Calculated properties

Q: What does HSE give for Fe2CoNi (R3m)?
A: The calculated band gap is 0.00 eV.

Q: What does BLYP give for Ru3CoRh2Al6 (Cmmm)?
A: The density of states within about 0.4 eV of the Fermi level is 0.552 states/eV per atom and the energy of mixing from RuCoAl2 and RuRhAl2 in the P4/mmm structure is 7.008 meV/atom.

Q: What does GGA-PBEsol give for neutral antisite Au on the Ag sublattice in Au2AgCuIn2 (P-4m2) (24-atom supercell, elemental reference states)?
A: The formation energy is -0.18 eV.

Q: What does GGA-PBEsol give for LaYRu4 (F-43m)?
A: The lattice constant a is 7.534 Å.

Q: What does GGA-PBEsol give for a neutral Cu-site vacancy (site 2 of 3) in YZr2Cu9 (R-3m) (36-atom supercell, elemental reference states)?
A: The formation energy is 1.08 eV.

Q: What does r²SCAN give for a (101) slab of Hf2PdH2 (I4/mmm) (12.2 Å slab)?
A: The work function is 3.69 eV.

Task: estimate the r2SCAN+D3(BJ) result for a neutral Hf-site vacancy in Hf3S5Te (P31m) (54-atom supercell) (remark: doubtful: the cell, or its vacuum, may be too small for this result).
Answer: mean outward shift of the defect site's first shell of neighbours 0.160 Å and largest shift of a host atom 0.935 Å

Q: What does PET-MAD-S 1.6 (machine-learned potential) give for Ba at the K position in KAuBr6 (P-1) (1-in-4 replacement)?
A: The substitution energy is -3.08 eV.

Task: estimate the rVV10 result for Be at the Pt position in PtTe (R-3m) (1-in-14 replacement).
Answer: density of states within about 0.4 eV of the Fermi level 0.512 states/eV per atom

Q: What does r2SCAN+SOC give for BaCu4P2 (R-3m)?
A: The volume is 16.6 Å³/atom.

Task: estimate the PET-OMAD-S (machine-learned potential) result for a (010) slab of Ga3NP2 (Imm2) (16.4 Å slab).
Answer: surface energy 0.87 J/m2

Task: estimate the r²SCAN result for a neutral Y-on-Ag antisite in YAgAl (P-6m2) (36-atom cell, from the pure elements).
Answer: formation energy 1.65 eV